[SevenNet-l3i5 (machine-learned potential)] TiNi2B2 (I4/mmm): elastic stiffness constant C44 = 93.33 GPa, Poisson's ratio νH in the Hill approximation = 0.301, longitudinal acoustic velocity (polycrystalline average) = 7.132 km/s, transverse acoustic velocity vT in polycrystalline form = 3.803 km/s, elastic Debye temperature θD = 597.5 K
[MACE-MPA-0 (machine-learned potential)] TaPd2Zn (P4/mmm): elastic stiffness constant C44 = 93.53 GPa, Poisson's ratio νH in the Hill approximation = 0.324, longitudinal acoustic velocity (polycrystalline average) = 4.536 km/s, transverse acoustic velocity vT in polycrystalline form = 2.313 km/s, elastic Debye temperature θD = 309.5 K
[SevenNet-0 (machine-learned potential)] KInO2 (P-3m1, #164): elastic stiffness constant C44 = 19.76 GPa, Poisson's ratio νH in the Hill approximation = 0.307, longitudinal acoustic velocity (polycrystalline average) = 5.138 km/s, transverse acoustic velocity vT in polycrystalline form = 2.713 km/s, elastic Debye temperature θD = 364.7 K
[PBEsol] MgScIrCu (F-43m, #216): elastic stiffness constant C44 = 68.67 GPa, Drude ħω_p (rms average over x, y and z) = 5.382 eV, orientation-averaged ρλ product = 10.57 10⁻¹⁶ Ω m², Poisson's ratio νH in the Hill approximation = 0.352, longitudinal acoustic velocity (polycrystalline average) = 4.557 km/s, transverse acoustic velocity vT in polycrystalline form = 2.176 km/s
[PET-OMAD-S (machine-learned potential)] GaBP2 (P3m1, #156): elastic stiffness constant C44 = 60.18 GPa, Poisson's ratio νH in the Hill approximation = 0.240, theoretical Vickers hardness (Hv, empirical model) = 10.09 GPa, longitudinal acoustic velocity (polycrystalline average) = 7.160 km/s, transverse acoustic velocity vT in polycrystalline form = 4.186 km/s, elastic Debye temperature θD = 554.1 K
[PET-OMAD-S+D3(BJ) (machine-learned potential)] La5YO9 (P3m1) (remark: doubtful: it relaxed to a cell whose proportions differ from the given one's by over 8%): elastic stiffness constant C44 = 87.39 GPa, Poisson's ratio νH in the Hill approximation = 0.274, longitudinal acoustic velocity (polycrystalline average) = 6.453 km/s, transverse acoustic velocity vT in polycrystalline form = 3.600 km/s, elastic Debye temperature θD = 482.4 K
[PET-MAD-S 1.6 (machine-learned potential)] BaZnAlSi2 (I-4m2): elastic stiffness constant C44 = 53.05 GPa, Poisson's ratio νH in the Hill approximation = 0.255, longitudinal acoustic velocity (polycrystalline average) = 4.957 km/s, transverse acoustic velocity vT in polycrystalline form = 2.842 km/s, elastic Debye temperature θD = 341.7 K
[PET-MAD-S 1.6 (machine-learned potential)] Sr2CuN2 (I4/mmm, #139): elastic stiffness constant C44 = 28.30 GPa, Poisson's ratio νH in the Hill approximation = 0.283, longitudinal acoustic velocity (polycrystalline average) = 5.113 km/s, transverse acoustic velocity vT in polycrystalline form = 2.814 km/s, elastic Debye temperature θD = 354.7 K